Simulation summary

clean (100) surface of tungsten, one impact of a neutral 25 eV He atom, normal incidence, impact line 1.86 Å from one top W atom and 1.99 Å from another top W atom, slab at 0 K; r²SCAN molecular dynamics (remark: not checked against measurements; one trajectory, not a mean); relaxed depth of the He that stays (below the host's highest atom, negative above it) 5.4 Å; distance from the He that stays to the nearest W atom (after relaxing) 1.90 Å; number of the slab's bonds left broken (between the atoms that remain, after relaxing) 0.00